crystal & symmetry & method & bulk elastic modulus [GPa] \\
\hline
CsK2SnBS5 & C2/c & r²SCAN+rVV10 & 21 \\
PaCa2N3 & No. 12 & r²SCAN & 131 \\